Computed values

| Crystal | Space group | System | Method | Remark | Result |
|---|---|---|---|---|---|
| Zn2SiO4-III | Pnma | +3% shear strain between [001] and [010] | rigid-ion Morse (force field) | - | lowest optical phonon at the zone centre (negative if imaginary) 69.34 cm⁻¹ |
| Ta4ZrVN6 | P-6 | - | rMS-RPBEl | - | volume 11 Å³/atom |
| rhombohedral SiSn | R-3m | -1% uniaxial deformation along [0001] | HSE06 | - | density of states within about 0.2 eV of the Fermi level 0.098 states/eV per atom |
| SnS2 | Fd-3m | +5.4% shear strain between [001] and [110] | r²SCAN | - | mean distance to the nearest neighbour 2.569 Å; shortest distance from Sn to its first shell of neighbours 2.555 Å; longest distance from Sn to its first shell of neighbours 2.603 Å |
| tetragonal NbRbO$_3$ | P4mm | using the KNbO$_3$ cell parameters | r²SCAN | - | theoretical band gap 2.0 eV |
| La2Sc4In3Ga3 | I4/mmm | - | vdW-DF-cx | - | theoretical band gap 0.0 eV |
| cubic VLi$_3$Se$_4$ | P-43m | - | LDA | - | hole mass (harmonic mean over directions) 1.456 m_e |
| rhombohedral FeY$_2$KO$_6$ | R-3 | - | TPSSh | - | largest spin moment on one atom 2.540 μB |
| rhombohedral ZrRb$_2$Cl$_6$ | R-3 | biaxial ε$_∥$ = +1.2%, (11-20) plane | r2SCAN+D3(BJ) | - | theoretical band gap 4.0 eV |
| tetragonal Al$_3$AgAs$_2$Se$_2$ | P-4m2 | - | PBEsol | doubtful | mean electronic relative permittivity 8.385; mean lattice thermal conductivity at 300 K 2.977 W/(m K); lattice thermal conductivity across the c axis at 300 K 3.889 W/(m K); lattice thermal conductivity along the c axis at 300 K 1.154 W/(m K); mean lattice thermal conductivity at 300 K with a single isotope of each element 2.997 W/(m K); long-wavelength refractive index (mean over directions) 2.896 |
| SrAu2As2 | I4/mmm | - | PBEsol | - | bulk modulus 81 GPa |
| orthorhombic Sn$_2$TiZr$_2$Hf$_3$ | Fmmm | - | r²SCAN | - | density of states within about 0.4 eV of the Fermi level 1.058 states/eV per atom; highest zone-centre vibration of the computed cell 192.4 cm⁻¹; energy of mixing from Zr5TiSn2 and Hf5TiSn2 in the I4/mmm structure 0.840 meV/atom |
| tetragonal SrBa$_3$Cl$_4$Br$_4$ | I4mm | - | PBEsol | - | volume 33 Å³/atom |
| rhombohedral Sn$_5$S$_4$Se | R-3m | - | PBEsol | - | elastic constant C44 51.79 GPa; Poisson's ratio (Hill average) 0.279; longitudinal speed of sound in a polycrystal 4.287 km/s; transverse speed of sound in a polycrystal 2.374 km/s; elastic Debye temperature 272.4 K |
| monoclinic ZnCdMg$_4$Se$_6$ | P2/m | - | HISS | - | theoretical smallest direct gap 2.204 eV |
| orthorhombic TiZrV$_2$N$_4$ | Cmmm | - | vdW-DF-C09 | not the ground state; doubtful | density of states within about 0.2 eV of the Fermi level 0.682 states/eV per atom |